According to DFT-r2SCAN, the (010) surface plane of RhBaAs2 (Cmcm) has an E_ad (intact H2O, r2SCAN) of -0.76 eV.
At the DFT-r2SCAN level, the (31-1) surface of Y2Zr2N3 (C2/m) shows an E_ad (intact H2O, r2SCAN) of -0.73 eV.
According to DFT-r2SCAN, the (010) surface plane of AuGd (Cmcm) has an E_ad (intact H2O, r2SCAN) of -0.91 eV.
At the DFT-r2SCAN level, the (012) surface plane of PtNi3Si4 (P21/m) shows an E_ad (intact H2O, r2SCAN) of -0.68 eV.
At the DFT-r2SCAN level, the (11-20) surface plane of RuTa4 (R-3m) shows an E_ad (intact H2O, r2SCAN) of -0.78 eV.
At the DFT-r2SCAN level, the (110) surface plane of α-Ta3Ge shows an E_ad (intact H2O, r2SCAN) of -0.96 eV.
At the DFT-r2SCAN level, the (10-110) surface plane of Ti5CN4 (R-3m) shows an E_ad (intact H2O, r2SCAN) of -0.61 eV.
At the DFT-r2SCAN level, the (130) surface plane of RhTi3N (Cmcm) shows an E_ad (intact H2O, r2SCAN) of -0.95 eV.